First-principles data

Q: What does DFT (r2SCAN) give for Hf8C3N4 (space group C2/m)?
A: The formation energy is -1.50 eV/atom.

Q: What does DFT (r2SCAN) give for La3HgO2 (space group P-3m1)?
A: The formation energy is -2.10 eV/atom.

Task: estimate the r2SCAN+rVV10 result for AlInN2 (space group I-42d).
Answer: formation energy -0.88 eV/atom

Task: estimate the r2SCAN+U result for FeBaTeO6 (space group P312).
Answer: formation energy -1.82 eV/atom

Task: estimate the DFT (r2SCAN) result for InCuGeSe4 (space group I-4).
Answer: formation energy -0.46 eV/atom

Task: estimate the DFT (r2SCAN) result for Ba4ZrTi3O12 (space group I4mm).
Answer: formation energy -3.45 eV/atom

Q: What does r2SCAN+rVV10 give for SrSbO2Cl (space group Cmcm)?
A: The formation energy is -2.39 eV/atom.

Task: estimate the DFT (r2SCAN) result for Ta8Lu7SbO32 (space group C2).
Answer: formation energy -3.37 eV/atom

Q: What does DFT (r2SCAN) give for La3As2Se (space group Immm)?
A: The formation energy is -2.03 eV/atom.

Task: estimate the DFT (r2SCAN) result for AlScO3 (space group R-3).
Answer: formation energy -3.51 eV/atom

Q: What does DFT (r2SCAN) give for BiPbPd2 (space group Cm)?
A: The formation energy is -0.28 eV/atom.

Task: estimate the DFT (r2SCAN) result for MoTa63N64 (space group I4/mmm).
Answer: formation energy -0.98 eV/atom

Q: What does r2SCAN+U give for FeCuBi2O6 (space group R3)?
A: The formation energy is -1.27 eV/atom.

Task: estimate the DFT (r2SCAN) result for Ga35CrN36 (space group Cm).
Answer: formation energy -0.64 eV/atom

Q: What does r2SCAN+rVV10 give for Ag2ZnSnS4 (space group I-42m)?
A: The formation energy is -0.47 eV/atom.

Task: estimate the HSEsol result for Ga2Te5 (space group I4/m).
Answer: formation energy -0.30 eV/atom

Task: estimate the hybrid DFT (HSE06) result for ScZn2SbO6 (space group R3).
Answer: formation energy -2.05 eV/atom

Q: What does r2SCAN+rVV10 give for BiBO3 (space group P2_1/c)?
A: The formation energy is -2.02 eV/atom.

Task: estimate the DFT (r2SCAN) result for LaSeF (space group P6_3/mmc).
Answer: formation energy -3.35 eV/atom

Task: estimate the DFT (r2SCAN) result for β-NaFeO2-type ZnGeN2.
Answer: formation energy -0.32 eV/atom

Task: estimate the r2SCAN+rVV10 result for Zr3O2 (space group P63/mmc) (no spin).
Answer: formation energy -2.24 eV/atom

Q: What does DFT (r2SCAN) give for 4H-Ge?
A: The formation energy is 0.00 eV/atom.

Task: estimate the hybrid DFT (HSE06) result for ErBiO3 (space group R3c).
Answer: formation energy -2.40 eV/atom

Q: What does r2SCAN+rVV10 give for Cd4HgSe5 (space group P3m1)?
A: The formation energy is -0.62 eV/atom.